First-principles data

When ScSF (Pmmn, orthorhombic) is calculated with TPSS (remark: doubtful), the harmonic average of the effective mass of holes over crystal directions is 0.606 mₑ. We ran PBEsol on Zn2Cd3SSe4 (R3m, rhombohedral) and found that its harmonic average of the effective mass of holes over crystal directions is 0.220 mₑ. We ran rev-vdW-DF2 on GaBr2 (C2/m) (at 1.5 GPa) and found that its harmonic average of the effective mass of holes over crystal directions is 0.838 mₑ and its median energy of optical transitions is 5.909 eV. When C20H16Br2 (P-1, triclinic) (-0.75% biaxial strain in the (001) plane) is calculated with HISS (remark: doubtful), the harmonic average of the effective mass of holes over crystal directions is 5.851 mₑ. When Cd2Zn2SSe2Te (Amm2, orthorhombic) is calculated with vdW-DF-C09, the harmonic average of the effective mass of holes over crystal directions is 0.167 mₑ. We ran mBEEF on Ba2AlNbO6 (barium aluminum niobate) (Fm-3m, cubic) (remark: doubtful) and found that its harmonic average of the effective mass of holes over crystal directions is 1.293 mₑ. We ran rVV10 on CH3F (P21/c, monoclinic) (remark: doubtful) and found that its harmonic average of the effective mass of holes over crystal directions is 2.890 mₑ. We ran PBEsol on ZnS2O7 (zinc disulfate) (P-1, triclinic) and found that its harmonic average of the effective mass of holes over crystal directions is 3.310 mₑ. When SbScO3 (R3m, rhombohedral) is calculated with r2SCAN (remark: doubtful), the harmonic average of the effective mass of holes over crystal directions is 1.730 mₑ. We ran r2SCAN+D3(BJ) on C24H16F4I2N2 (P-1, triclinic) (+2.4% uniaxial strain along [010]) and found that its harmonic average of the effective mass of holes over crystal directions is 2.816 mₑ. When C3H6N8O6 (P-1) is calculated with PBEsol+D3(BJ) (remark: doubtful), the harmonic average of the effective mass of holes over crystal directions is 3.674 mₑ. We ran r2SCAN+SOC on C10H10Cl2N2Pd (C2/m) (remark: doubtful) and found that its harmonic average of the effective mass of holes over crystal directions is 5.313 mₑ. When MgC2 (magnesium acetylide) (P42/mnm, tetragonal) (+3% biaxial strain in the (100) plane, other dimensions held) is calculated with HLE17 (remark: doubtful), the harmonic average of the effective mass of holes over crystal directions is 2.846 mₑ. We ran r2SCAN+D3(BJ) on C6Al2Cl10N2S4 (P-1) (at 0.5 GPa) and found that its harmonic average of the effective mass of holes over crystal directions is 2.960 mₑ. When Mg3Zn4Se3Te4 (R3m, rhombohedral) is calculated with r2SCAN, the harmonic average of the effective mass of holes over crystal directions is 0.423 mₑ. We ran HSE06 on Li2SiF6 (lithium fluorosilicate) (P321, trigonal) (remark: doubtful) and found that its harmonic average of the effective mass of holes over crystal directions is 4.462 mₑ. We ran PBEsol on SnLi8SiO8 (Amm2, orthorhombic) (remark: doubtful) and found that its harmonic average of the effective mass of holes over crystal directions is 5.828 mₑ. We ran PBEsol+D3 on MgSbTe2I (C2/m, monoclinic) and found that its harmonic average of the effective mass of holes over crystal directions is 0.500 mₑ. We ran rVV10 on PbRhTiLi (F-43m, cubic) (remark: doubtful) and found that its harmonic average of the effective mass of holes over crystal directions is 0.994 mₑ. We ran HSE06 on Li6PO5Br (F-43m, cubic) (+1.5% biaxial strain in the (001) plane, other dimensions held) (remark: doubtful) and found that its harmonic average of the effective mass of holes over crystal directions is 2.588 mₑ. We ran PBEsol on RbTe (P-62m, hexagonal) (at 1 GPa) (remark: doubtful: the gap is so narrow that the bands may be inverted) and found that its harmonic average of the effective mass of holes over crystal directions is 1.109 mₑ. When Ag3HfF7 (Cm) (+1.2% uniaxial strain along [100]) is calculated with r2SCAN (remark: doubtful), the harmonic average of the effective mass of holes over crystal directions is 8.359 mₑ. We ran r2SCAN on BaPd2S4 (P21/m) (+0.8% biaxial strain in the (001) plane) and found that its harmonic average of the effective mass of holes over crystal directions is 1.377 mₑ, its strain energy per atom is 0.625 meV per atom and its average of the two in-plane principal stresses (tension taken as positive) is 0.611 GPa. We ran LDA on CdAgKS2 (P2/c, monoclinic) and found that its harmonic average of the effective mass of holes over crystal directions is 0.982 mₑ.